| formula | space group | system | theory | remark | result |
|---|---|---|---|---|---|
| (110)-oriented MnAuAg surface | I4mm | t_film = 9.4 Å | HSEsol | - | net spin moment 1.55 μB per atom |
| MnPd3Al4 | P4/mmm | - | DFT-PBEsol | - | volume per atom 13.6 Å3/atom |
| RuSnSe | P21/c | - | DFT-PBEsol | - | min. optical phonon freq. at Γ (imag. as negative) 66.40 1/cm |
| (101)-oriented ThCr2Si2-type SrRh2As2 surface | - | t_film = 19.1 Å | OFR2 | doubtful: it includes the strain energy of another functional's geometry | surface energy γ 0.93 J m⁻² |
| A15 Ti3Au | - | Mo dopant on an Au site, 12.5% Mo-doped | DFT-r2SCAN | - | unit cell dimension a 5.087 Å; mean dopant-site bond length (CN = 12) 2.814 Å; ΔV_atom/V_atom 0.107 % |
| galena (lead sulphide) | Fm-3m | As dopant on a Pb site, on 1 of 16 sublattice sites | DFT-PBEsol | - | energy of substitution 1.76 eV |
| (010)-oriented Cd2SeTe surface | Cm | t_film = 4.5 Å | DFT-PBEsol | - | ionization potential 5.70 eV |
| (11-20)-oriented Eu2PI surface | R-3m | t_film = 6.4 Å | DFT-r2SCAN | - | net spin moment 3.50 μB per atom |
| Ni6CuAgSnPb11 | Pm | - | HISS | - | volume per atom 21.5 Å3/atom |
| La2AlGa | Cmcm | - | r²SCAN+SOC | - | volume per atom 25.8 Å3/atom |
| Ir3Ni7 | C2/m | - | DFT-HSE06 | - | theoretical VBM–CBM gap 0.00 eV |
| Ta4VMoC4 | P-1 | W dopant on a Ta site (site 2 of 2), on 1 of 12 sublattice sites | DFT-r2SCAN | - | energy of substitution 1.10 eV |
| V4Al5 | I4/mmm | Mn dopant on a vanadium site, on 1 of 12 sublattice sites | DFT-PBEsol | - | N(E) within ~0.4 eV of E_F 0.749 states/eV per atom; spin polarisation of the electronic states near the Fermi level 2.59 %; net spin magnetization integrated over the cell 2.603 Bohr magnetons; highest spin moment of any atom 2.381 Bohr magnetons |
| RbK3Na2As2 | P3m1 | neutral Na vacancy defect (site 1 of 2), 32-atom cell, chemical potentials of the pure elements | r²SCAN+rVV10 | - | formation enthalpy 1.36 eV |
| La2ZrRh4Sb3 | P-4m2 | Bi dopant on a Sb site (5-fold site), on 1 of 9 sublattice sites | DFT-HSE06 | - | N(E) within ~0.4 eV of E_F 0.497 states/eV per atom |
| Al2AsSb | R-3m | Bi dopant on a Sb site, on 1 of 13 sublattice sites | DFT-r2SCAN | - | unit cell dimension a 3.802 Å; c 19.95 Å; mean dopant-site bond length (CN = 6) 2.969 Å; ΔV_atom/V_atom 0.461 % |